Computed values

We ran r2SCAN on the (001) surface of SrSn (space group Cmcm) (ending in half a plane of SrSn over SrSn) and found that its mean tensile surface stress (τ11 + τ22)/2 is 0.9 N/m.